Simulation summary

tetragonal CaLaPd$_{5}$Sb$_{2}$ (space group P4/mmm) was studied in r2SCAN, where its volume-normalised absorption cross-section of a small spherical particle in water over 400–700 nm equals 21 μm²/μm³ and its volume-normalised absorption cross-section of a small spherical particle in water over 700–1350 nm equals 5.8 μm²/μm³.
Within r2SCAN, monoclinic Sr$_{3}$CaSn$_{4}$O$_{12}$ (space group Pm) is found to have a m*$_{h}$ (15° off [101]) of 2.1 m_0, a hole effective mass along b of 2.4 m_0 and a m*$_{h}$ (15° off [10−1]) of 3.5 m_0.